Simulation summary

r²SCAN+rVV10 run on In5 Te6 (C2/m, No. 12), (010) slab finished: work function = 4.50 eV
r2SCAN meta-GGA run on N1 Pb1 Zr2 (P63/mmc, No. 194), (0001) slab finished: work function = 4.67 eV
r2SCAN meta-GGA run on Ag1 Nd2 Rh1 (P21/m, No. 11), (100) slab finished: work function = 2.74 eV
r2SCAN meta-GGA run on Co1 Ge3 Ho1 (Cmmm, No. 65), (111) slab, spin-unpolarized finished: work function = 4.04 eV
r²SCAN+rVV10 run on N1 Nd2 (R-3m, No. 166), (0001) slab finished: work function = 3.74 eV
r2SCAN meta-GGA run on Al10 Fe2 La1 (Cmcm, No. 63), (010) slab finished: work function = 4.39 eV
r2SCAN meta-GGA run on As3 Pt4 Sr2 (I-4m2, No. 119), (112) slab finished: work function = 4.03 eV
r2SCAN meta-GGA run on Co1 Ta2 (I4/mcm, No. 140), (100) slab, spin-unpolarized finished: work function = 4.15 eV
r²SCAN+rVV10 run on Hg5 Pb1 (Pmmn, No. 59), (010) slab finished: work function = 4.00 eV
r²SCAN+rVV10 run on S1 Sb2 Sc3 (P-3m1, No. 164), (10-13) slab finished: work function = 3.68 eV
r2SCAN meta-GGA run on Cd1 H1 Pd3 (Pm-3m, No. 221), (221) slab finished: work function = 4.67 eV
r2SCAN meta-GGA run on MgZn2-type ScFe2, (10-11) slab finished: work function = 3.25 eV
r2SCAN meta-GGA run on Mg3 Ni1 Si3 (C2/m, No. 12), (20-1) slab, spin-unpolarized finished: work function = 3.34 eV
r2SCAN meta-GGA run on NbW2Mo8 (C2/m), (11-2) surface finished: work function = 3.81 eV
r²SCAN+rVV10 run on Ac2 Ca1 Ge2 (P4/mbm, No. 127), (201) slab finished: work function = 3.13 eV
r2SCAN meta-GGA run on Au4 Fe1 (I4/m, No. 87), (301) slab finished: work function = 4.74 eV